DFT results

According to PBE+U, monoclinic Li2CoMnO4 (P2/c) has a ΔE_f of -1.9 eV per atom.
According to r²SCAN, rhombohedral CuAlTi2O6 (R3) has a ΔE_f of -2.8 eV per atom.
According to r2SCAN+rVV10, galena (lead sulfide) (starting from the Pmmn structure) has a ΔE_f of -0.7 eV per atom. As measured, PbS (Fm-3m) has a formation enthalpy of -100.4 kJ/mol (298 K).
According to SevenNet-l3i5 (machine-learned potential), trigonal Cs4NbPtF12 (P-3m1) has a ΔE_f of -2.7 eV per atom.
According to PBEsol, monoclinic NbVSe5 (Cm) has a ΔE_f of -0.3 eV per atom.
According to PET-OMat-S (machine-learned potential), cubic Mo3Si (trimolybdenum silicide) (Fm-3m) has a ΔE_f of 0.0 eV per atom. In the lab, Mo3Si (Pm-3n) shows a formation enthalpy of -117 kJ/mol (298 K).
At the PBEsol level, orthorhombic RuCo (Cmmm) shows a ΔE_f of 0.4 eV per atom.
According to PBE, tetragonal Cu4SbAs (P4mm) has a ΔE_f of 0.0 eV per atom.
At the SevenNet-l3i5 (machine-learned potential) level, orthorhombic ScGaTe2H2 (Pmm2) (remark: doubtful: it relaxed to a cell whose proportions differ from the given one's by over 8%) shows a ΔE_f of -0.3 eV per atom.
According to r²SCAN, tetragonal MgSc2O4 (I4/mmm) has a ΔE_f of -3.2 eV per atom.
According to rev-vdW-DF2, CrMo3O12 (Pm) has a ΔE_f of -2.0 eV per atom.
According to LDA, trigonal Sn2V2Te5 (P-3m1) (remark: doubtful: it includes the strain energy of another functional's geometry) has a ΔE_f of -0.1 eV per atom.
According to LAK, CuAu-ordered InGaSb2 has a ΔE_f of -0.3 eV per atom.
At the r²SCAN level, orthorhombic Al6PAs3Sb2 (Pmm2) (remark: doubtful: it includes the strain energy of another functional's geometry) shows a ΔE_f of -0.5 eV per atom.
According to PBEsol, rhombohedral Ge7S3Se4 (R3m) (R3m configuration, 14% heteroatomic pairs) has a ΔE_f of -0.3 eV per atom.
According to PBEsol, GeSiO4 (F-43m) (remark: doubtful: it includes the strain energy of another functional's geometry) has a ΔE_f of -2.1 eV per atom.
According to PET-OMat-S (machine-learned potential), tetragonal IrCo2CuAl2 (P-4m2) has a ΔE_f of 0.1 eV per atom.
At the MACE-MPA-0 (machine-learned potential) level, orthorhombic Na2Bi2O3Se (Imm2) shows a ΔE_f of -1.2 eV per atom.
According to PBE, orthorhombic In2AlP2Sb (Imm2) (remark: doubtful: it includes the strain energy of another functional's geometry) has a ΔE_f of -0.2 eV per atom.
At the PET-MAD-S 1.6 (machine-learned potential) level, Cs2RbBiH6 (Fm-3m) shows a ΔE_f of 0.0 eV per atom.
At the PET-MAD-S 1.6 (machine-learned potential) level, a freestanding sheet of SnSeTe shows a ΔE_f of -0.2 eV per atom.
According to PBE, orthorhombic TlGaZr2O6 (Amm2) (remark: doubtful: it includes the strain energy of another functional's geometry) has a ΔE_f of -2.3 eV per atom.
At the LDA level, wurtzite zinc sulfide (initial structure: wurtzite) (remark: doubtful: it includes the strain energy of another functional's geometry) shows a ΔE_f of -0.9 eV per atom. As measured, ZnS (zinc blende, F-43m) has a formation enthalpy of -203 kJ/mol (298 K).
According to LDA, cubic NaBaZrNbO6 (F-43m) has a ΔE_f of -3.3 eV per atom.
According to SevenNet-l3i5+D3(BJ) (machine-learned potential), orthorhombic K2Na2GeSe4 (Fddd) has a ΔE_f of -1.0 eV per atom.
According to MACE-MPA-0+D3(BJ) (machine-learned potential), hexagonal Pb3Si3N8 (P-6) has a ΔE_f of -0.1 eV per atom.
At the PBEsol level, tetragonal TiO2 (titanium dioxide) (P42/nmc) shows a ΔE_f of -3.0 eV per atom. Experiment gives TiO2 (rutile, P42/mnm) a formation enthalpy of -225.7 kcal/mol.
According to PET-OMat-S (machine-learned potential), Sc2YAlN4 (Cm) has a ΔE_f of -1.6 eV per atom.
At the RPBE level, monoclinic Pd8GeSi3 (Pm) (remark: doubtful: it includes the strain energy of another functional's geometry) shows a ΔE_f of -0.6 eV per atom.
At the PBE level, tetragonal Li2MnSnS4 (I-42m) (remark: doubtful: it includes the strain energy of another functional's geometry) shows a ΔE_f of -0.8 eV per atom.
According to PBE, orthorhombic HfVO4 (Pmc21) (remark: doubtful: it includes the strain energy of another functional's geometry) has a ΔE_f of -2.9 eV per atom.
According to PBEsol, CaPb2 (P63/mmc) has a ΔE_f of -0.3 eV per atom.